{"formula": "LaGaSe2", "sg": "Pmc2_1, no. 26", "case": "(110)-oriented surface, 10.2 Å thin film", "xc": "DFT (r2SCAN)", "ionization energy [eV]": 4.5}
{"formula": "RhSeI", "sg": "P2_1/m, no. 11", "case": "ultrathin sheet, 2-layer stack", "xc": "DFT (LDA)", "ionization energy [eV]": 5.2}
{"formula": "Cu2GeO3", "sg": "Cc", "case": "(010) surface, 5.3 Å film", "xc": "DFT (r2SCAN)", "ionization energy [eV]": 6.3}
{"formula": "Ti2RuNiSb2", "sg": "I-42d, no. 122", "case": "(110)-oriented surface, 4.2 Å thin film", "xc": "TASK", "ionization energy [eV]": 3.8}
{"formula": "CsInVCl6", "sg": "P312, no. 149", "case": "(11-20)-oriented surface, 13.0 Å thin film", "xc": "DFT (LDA)", "remark": "not the ground state", "ionization energy [eV]": 4.5}
{"formula": "In3BAs2Sb2", "sg": "Cm", "case": "(010) surface, 8.4 Å film", "xc": "DFT-PBEsol", "ionization energy [eV]": 4.7}
{"formula": "RbAu2AsS4", "sg": "I222, no. 23", "case": "(001)-oriented surface, 8.6 Å thin film", "xc": "HISS", "ionization energy [eV]": 6.6}
{"formula": "Ba4Bi2S", "sg": "C2/m, no. 12", "case": "(100)-oriented surface, 12.3 Å thin film", "xc": "DFT (r2SCAN)", "ionization energy [eV]": 2.3}
{"formula": "Pb2CdSe2Te", "sg": "Immm, no. 71", "case": "(010)-oriented surface, 6.1 Å thin film", "xc": "r²SCAN+rVV10+SOC", "ionization energy [eV]": 4.6}
{"formula": "Hf2SSe3", "sg": "Pmn2_1, no. 31", "case": "ultrathin sheet, 1-layer-thick film", "xc": "HSE06+D3", "ionization energy [eV]": 6.2}
{"formula": "W2MoS4Te2", "case": "neutral antisite Te on the S sublattice (site 4 of 4) in a sheet, supercell of 27 atoms", "xc": "DFT (r2SCAN)", "remark": "doubtful", "ionization energy [eV]": 5.0}
{"formula": "Al2BP3", "case": "(100) film, about 7 Å thick (on the ordered crystal's own axes)", "xc": "DFT-PBEsol", "ionization energy [eV]": 5.6}